Calculated properties

According to HSE06, Si replacing B (Si_B) in h-boron nitride (at the measured lattice, charge 0, spin 1/2, about C3v symmetry, nucleus: B with 3 N at 1.45 Å, 3.28 Å from the atom with the most spin, mean of 3 alike) has a ¹¹B nuclear quadrupole coupling eQV_zz/h of 3.73 MHz, an EFG asymmetry parameter η of 0.00, a ∫(ρ↑ − ρ↓) dV over the atom's Voronoi cell of 0.013 electrons and a p-orbital spin population in the atom's PAW sphere of -0.001 electrons.